Simulation summary

NiCu2Al6 (space group #71) was studied in r2SCAN, where its colour CIELAB (L*) equals 65, its colour CIELAB (a*) equals 36, its colour CIELAB (b*) equals -16 and its colour CIELAB (C*) equals 40. Hf2Zr2N3 (space group #12) was studied in r2SCAN, where its field gradient Vzz (Hf) equals -10.4 ×10²¹ V/m², its field gradient's asymmetry (Hf) equals 0.04, its quadrupole coupling size (Hf) equals 849 MHz, its highest NQR line (Hf) equals 182 MHz, its field gradient Vzz (Zr) equals 0.45 ×10²¹ V/m² and its field gradient's asymmetry (Zr) equals 0.49. Within r2SCAN, Mg3Pt4Ga (space group #139) is found to have a mean Bader charge (Mg) of 1.63 e, a mean Bader charge (Pt) of -1.39 e and a mean Bader charge (Ga) of 0.68 e. Within r²SCAN+rVV10, Th2Ga2Te (space group #166) is found to have an interband ε2 (0.5 eV) of 42, an interband ε2 (0.75 eV) of 21, an interband ε2 (1 eV) of 20, an interband ε2 (1.25 eV) of 26, an interband ε2 (1.5 eV) of 25 and an interband ε2 (2 eV) of 14. Within r²SCAN+rVV10, Cd2MnTe3 (space group #156) is found to have a mean electron mass of 0.17 electron masses. Within r2SCAN, ScAuGe (space group #62) is found to have an electrons per atom (filled shells, Ge 4p) of 3.4 and a band centre from the Fermi level (filled shells, Ge 4p) of -3.53 eV. Within r²SCAN+rVV10, C9H9F3N2O3S (space group P21) is found to have an energy above hull of 269 meV/atom, a cohesive energy of 4.76 eV/atom and a density of 1.79 g/cm³. Ba2LaRhO6 (space group #225) was studied in r2SCAN, where its colour CIELAB (L*) equals 44, its colour CIELAB (a*) equals 29, its colour CIELAB (b*) equals 6 and its colour CIELAB (C*) equals 30.